compound  symmetry  case  theory  remark  E_sol(Ni), Ta-rich, μ_Ni = E_bulk(Ni) [eV]  E_sol(Ni), N-rich, μ_Ni = E_bulk(Ni) [eV]
tetragonal Ta4N3 (tantalum nitride)  I4/mmm  Ni replacing N, an ordered alloy, the lowest of the inequivalent sites, rich limits set by the pure elements or spontaneous vacancies, ignoring other compounds  PBEsol on r2SCAN geometries  not checked against measurements  2.70  4.04